r2SCAN on PBEsol geometries predicts that Sn randomly substituted for Si in CoSi₂ (Fm-3m, cubic) (defect-to-lattice-site ratio 2.9:100, corresponding to 4% of the silicon positions) has a Fermi-level DOS per atom of 0.31 states/(eV atom).

RPBE on rescaled r2SCAN geometries predicts that a self-supporting film (orientation (001), thickness 1.78 nm) of TiSi₂ (Cmcm, orthorhombic) (10-atomic-layer-thick film) has a Fermi-level DOS per atom of 0.238 states/(eV atom).

PBEsol gives B randomly substituted for Al in NiAl (Pm-3m, cubic) (defect-to-lattice-site ratio 6.1:100, corresponding to 12% of the aluminum positions) (remark: many defects may have changed form on relaxing) a Fermi-level DOS per atom of 0.38 states/(eV atom).

r2SCAN on PBEsol geometries predicts that Nb randomly substituted for Sc in Al₃Sc (Pm-3m, cubic) (defect-to-lattice-site ratio 2.9:100, corresponding to 12% of the scandium positions) has a Fermi-level DOS per atom of 0.29 states/(eV atom).